First-principles data

Compound  Symmetry  System  Theory  Remark  Result
OH-terminated amorphous InGaZnO4 (6.9 OH nm⁻²)  -  N atom (in C6H18HfN3; bonded to 2 C and Hf, and to Ga of the surface) of the adsorbed product of the step O-H* + Hf(NMe2)4 → O-Hf(NMe2)3* + HNMe2, coverage 0.86 per nm²  r2SCAN ΔSCF on r2SCAN+rVV10 geometries  its lab check passed, but had no case like this; one small patch, and a learned potential made the glass; the surface is metastable, as it has a lower form; the product may have lower forms  N 1s binding energy (referenced to the vacuum level of the adsorbate-free surface, calibrated to one measured line) 403.38 eV
SiO2(0001) (α-quartz, initially bare, Si-O-Si terminated) after O → 2 F substitution at 2.8 sites/nm²  -  1.44 nm² cell  HSE06//r2SCAN+rVV10  a rebuilt layer, which a real surface needn't reach  vacuum-level shift ΔE_vac from the unmodified surface, with the slab-interior potential as reference 0.40 eV
H-passivated Si(110)  -  reaction SiCl2(g) + H* → SiHCl2* (insertion in a surface bond) at a surface Si atom, 1.25 nm² cell  transition-state theory on HSE06-D3(BJ)//r2SCAN+rVV10  not checked against measurements  log₁₀ of the first-order rate constant for reaction from the adsorbed state, in s⁻¹, at 800 °C 9.5; log₁₀ of the first-order rate constant for reaction from the adsorbed state, in s⁻¹, at 1000 °C 9.9
clean Cu(111)  -  reaction [C2H3O2]* + AlMe3 → Me* + [C2H3O2]AlMe2* (AlMe3 = trimethylaluminium) at a full inhibitor layer of acetic acid (bound by AcOH → C2H3O2* + ½ H2; 6.7 per nm²), 1.48 nm² cell  r2SCAN+rVV10  not checked against measurements  reaction energy before product desorption, relative to the separated reactants -1.65 eV
electron ionization of gaseous SiF2(SH) with neutral loss of SiF2 to leave SH⁺ and 2 free electrons  -  -  PBE0-D3(BJ)//ωB97X-D3(BJ)  not checked against measurements  thermochemical threshold at 0 K 12.31 eV
unsupported (110) nanosheet comprising 8 cationic layers of m-HfO2 (P21/c)  -  with 2 × (O replaced by 2 F) on each face per 38 Å² cell  r2SCAN+rVV10  not checked against measurements  average bond length d_avg of surface O coordinated to 3 metal atoms 2.07 Å; mean Bader charge of 3-coordinate oxygen at the surface -1.29 e
clean Ru(0001)  -  C atom (in C10H10ClHf; bonded to H, 2 C and Hf, and to Ru of the surface; one of 2 alike) of reacted HfCp2Cl2 (split into C10H10ClHf (on Ru) and Cl (on Ru)), coverage 0.99 per nm²  PBEsol ΔSCF on r2SCAN+rVV10 geometries  not checked against measurements; other products may be lower  core-level C 1s binding-energy shift (relative to C bonded to H, 2 C and Hf in gaseous HfCp2Cl2, after adding the adsorbate-free surface's work function) -0.76 eV
Hf2Si  I4/mcm, tetragonal  migration of a lattice Hf atom into a neighboring V_Hf site, 2.91 Å jump with fractional vector -0.31, 0.31, 0  RPBE + a wind-force scattering model  the same calculation in r2SCAN missed its lab check; its sign is often wrong in transition metals  electron-wind coefficient K = Z*_wind ρ for current along the jump (negative for a push along the electron flow) 344 uOhm cm